Computed values

| crystal | space group | system | functional | DOS near EF (about ±0.2 eV) [states/eV per atom] |
|---|---|---|---|---|
| BaHgZn2Ga | Imm2 | at 2 GPa | vdW-DF3-opt1 | 0.569 |